Computed values

Crystal, Method, Remark, "log10(k_1/s⁻¹), forward step, T = 200 °C", "log10(k_1/s⁻¹), forward step, T = 300 °C", "log10(k_1/s⁻¹), forward step, T = 400 °C", "log₁₀(k_−1/s⁻¹), reverse step, per site with θ = 1 for each reacting adsorbate, T = 300 °C", log10 of the reactive sticking coefficient at 300 °C
SiF3N(CH3)2* dissociation into N(CH3)2* and SiF3* on the Ni/Si-terminated NiSi(111) surface, harmonic transition-state theory on rev-vdW-DF2, this method missed its lab check on barriers, 10.3, 10.6, 10.8, 1.9, -2.2